DFT results

With r²SCAN, we obtain for Ag8Se [I4/mmm, #139] a closest Ag–Ag contact distance of 2.84 Å and an Ag–Se nearest-neighbor distance of 2.94 Å. With r²SCAN, we obtain for BrCuF6Rb2 [I4/mmm, #139] a Cu–F nearest-neighbor distance of 1.78 Å, a Br–F nearest-neighbor distance of 1.96 Å and a Rb–F nearest-neighbor distance of 3.19 Å. With r²SCAN, we obtain for ordered Ba0.5Ca0.5Pd [R-3m, #166] a Ca–Pd nearest-neighbor distance of 2.88 Å and a Ba–Pd nearest-neighbor distance of 3.40 Å. With r²SCAN, we obtain for BaF6O4Zr3 [Fm-3m, #225] a Zr–O nearest-neighbor distance of 2.13 Å, a Zr–F nearest-neighbor distance of 2.21 Å and a Ba–O nearest-neighbor distance of 2.61 Å. Calculations on K2Ru(SO4)2·6H2O [P2_1/c, #14] with r²SCAN yield a H–O nearest-neighbor distance of 0.98 Å, a S–O nearest-neighbor distance of 1.48 Å, a Ru–O nearest-neighbor distance of 2.11 Å and a K–O nearest-neighbor distance of 2.71 Å. With r²SCAN, we obtain for GePtY [P-6m2, #187] a Pt–Ge nearest-neighbor distance of 2.52 Å and an Y–Pt nearest-neighbor distance of 3.10 Å. Calculations on CuZn3 [Cmcm, #63] with r²SCAN yield a Cu–Zn nearest-neighbor distance of 2.60 Å and a closest Zn–Zn contact distance of 2.61 Å. Calculations on Ca2Cr2N3 [C2/m, #12] with r²SCAN yield a Cr–N nearest-neighbor distance of 1.85 Å and a Ca–N nearest-neighbor distance of 2.39 Å. With r²SCAN, we obtain for Ag2Ga4Y3 [C2/m, #12] a closest Ga–Ga contact distance of 2.57 Å, an Ag–Ga nearest-neighbor distance of 2.61 Å and an Y–Ga nearest-neighbor distance of 3.02 Å. Calculations on AlCaMg30O32 [P4/mmm, #123] with r²SCAN yield an Al–O nearest-neighbor distance of 1.92 Å, a Mg–O nearest-neighbor distance of 2.02 Å and a Ca–O nearest-neighbor distance of 2.22 Å. Calculations on C12H18CuN4O4 [P21] with r2SCAN+rVV10 yield a N–Cu nearest-neighbor distance of 1.93 Å. Calculations on Ag2CuF6Na [P2_1/c, #14] with r2SCAN+U yield a Cu–F nearest-neighbor distance of 1.90 Å, a Na–F nearest-neighbor distance of 2.24 Å and an Ag–F nearest-neighbor distance of 2.35 Å.